Computed values

Compound & System & Theory & Remark & Reverse reaction barrier with respect to separately adsorbed products [eV] \\
\hline
the reaction SiHCl3* → SiHCl2* + Cl* on Si-terminated CoSi2(111) precovered with 6.3 CH2CHCH2 per nm² & 1.12 nm² cell & r2SCAN+rVV10//rev-vdW-DF2 & the same calculation in rev-vdW-DF2 missed its lab check on clean surfaces' barriers; the surface itself rearranges; the layer rearranges into a higher form than its reference, and a lower one may exist; an adsorbed state may be short-lived; the search may have missed a lower arrangement of the layer; the barrier may be too low, as DFT didn't follow the whole path & 2.17 \\
the reaction SiH3CH3* → SiH2CH3* + H* on Si-terminated Mo3Si(110) precovered with 17.7 F per nm² & 1.35 nm² cell & r2SCAN+rVV10//rev-vdW-DF2 & the same calculation in rev-vdW-DF2 missed its lab check on clean surfaces' barriers; the surface itself rearranges; the layer rearranges into a higher form than its reference, and a lower one may exist; an adsorbed state may be short-lived & 1.41 \\
reaction HI* → H* + I* on Ru(0001) precovered with 1.3 dmpd per nm² & 1.59 nm² cell, dmpd: 2,4-dimethylpentadienyl & r2SCAN+rVV10//rev-vdW-DF2 & the same calculation in rev-vdW-DF2 missed its lab check on clean surfaces' barriers; the saddle is mainly another motion than the bond's breaking & 2.77 \\
the reaction C2H2* → CHC* + H* on Ru/Si-terminated CsCl-type RuSi(110) precovered with 14.4 Si per nm² & 0.97 nm² cell & r2SCAN+rVV10//rev-vdW-DF2 & the same calculation in rev-vdW-DF2 missed its lab check on clean surfaces' barriers; an adsorbed state may be short-lived; the surface itself rearranges; the barrier may be too high, as the path starts above the reactants' lowest state; the barrier may be too low, as DFT didn't follow the whole path & 1.11 \\
CH3CH2I* → C2H5* + I* on Mo(110) precovered with 8.9 Cl/nm² & surface cell area 1.12 nm² & rev-vdW-DF2 & this method missed its lab check on clean surfaces' barriers; the layer rearranges into a higher form than its reference, and a lower one may exist; the barrier may be too high, as the path starts above the reactants' lowest state; the saddle is mainly another motion than the bond's breaking & 1.02 \\
conversion of surface-bound SiH4 to surface-bound SiH3 and one H adatom on Ir(211) with acac preadsorbed at an areal density of 1.6 nm⁻² & 1.82 nm² cell, acac: acetylacetonate & r2SCAN+rVV10//rev-vdW-DF2 & the same calculation in rev-vdW-DF2 missed its lab check on clean surfaces' barriers; a bond is so stretched that an adsorbate may be little more than its pieces; the layer rearranges into a higher form than its reference, and a lower one may exist; an adsorbed state may be short-lived; the layer has a lower arrangement that the search missed; counts from the reactant's rearranged layer; the search may have missed a lower arrangement of the layer; the saddle is mainly another motion than the bond's breaking; further bonds break past the saddle & 3.37 \\